Simulation summary

Pb2 Pt1 [Fm-3m, no. 225]; SCAN; DOS within ~0.2 eV of EF: 0.445 states/eV per atom; Fermi-surface average of vF: 9.044 10⁵ m/s
B4 Lu1 Y3 [Cm, no. 8], (001) biaxial strain, ε = +1.6%; r2SCAN; DOS within ~0.2 eV of EF: 0.586 states/eV per atom; energy relative to the unstrained structure: 5.959 meV atom⁻¹; avg. in-plane stress (+ = tension): 3.123 GPa
rutile-type IrO2; r2SCAN; DOS within ~0.2 eV of EF: 0.478 states/eV per atom; unscreened plasma energy averaged over polarisation directions: 3.894 eV; free-carrier plasma energy in the ab plane: 4.203 eV; unscreened plasma frequency along c: 3.187 eV; directionally averaged resistivity–mean free path product: 12.07 10⁻¹⁶ Ω m²; basal-plane ρλ: 10.79 10⁻¹⁶ Ω m²
Os2 Se5 [C2/m, no. 12]; rSCAN (remark: doubtful); DOS within ~0.2 eV of EF: 0.384 states/eV per atom
Sn7Ge [I-42m]; SCAN+rVV10; DOS within ~0.2 eV of EF: 0.481 states/eV per atom
A15 Mo3Sn, under biaxial strain of -3% in the (001) plane, other dimensions fixed; r2SCAN+D3(BJ); DOS within ~0.2 eV of EF: 0.530 states/eV per atom; energy relative to the unstrained structure: 58.15 meV atom⁻¹; avg. in-plane stress (+ = tension): -20.57 GPa
Au2MgZn [P4/mmm]; r2SCAN; DOS within ~0.2 eV of EF: 0.231 states/eV per atom
Mo2 Si1 [I4/mcm, no. 140]; rMS-RPBEl; DOS within ~0.2 eV of EF: 0.742 states/eV per atom
Cr3 Mo1 Nb2 [R-3m, no. 166], (0001) biaxial strain, ε = -0.5%; rev-vdW-DF2; DOS within ~0.2 eV of EF: 1.234 states/eV per atom
Ca1 Co2 Zr1 [P4/mmm, no. 123]; PBEsol (remark: doubtful); DOS within ~0.2 eV of EF: 0.623 states/eV per atom; Fermi-surface average of vF: 2.733 10⁵ m/s
Ag1 Al1 Ti2 [P4/mmm, no. 123]; HSE12 (remark: doubtful: a missing or small moment may come from starting with too little spin, or none); DOS within ~0.2 eV of EF: 0.712 states/eV per atom; Fermi-surface average of vF: 4.327 10⁵ m/s
Ir1 Mo2 Rh1 [Pmmm, no. 47]; PBEsol; DOS within ~0.2 eV of EF: 0.512 states/eV per atom; Fermi-surface average of vF: 5.916 10⁵ m/s; G_Hill: 179.2 GPa; polycrystalline Young's modulus (Hill): 452.8 GPa; Poisson's ratio (Hill): 0.263; longitudinal acoustic velocity (polycrystalline average): 6.306 km/s